First-principles data

When TiSc2PbO6 (space group No. 155) (at 6 GPa) is calculated with r2SCAN meta-GGA, the cell volume per atom is 12 A^3/atom.